Simulation summary

Au6 Ce2 Ge6 Sr1 (Fmmm, No. 69) by DFT (PBEsol) => average distance from Sr to its 16 nearest neighbors 3.394 angstrom
ordered Ba0.5Sr0.5CaSn (Pmn21, No. 31) by HSE06 hybrid DFT => average distance from Sr to its 16 nearest neighbors 4.055 angstrom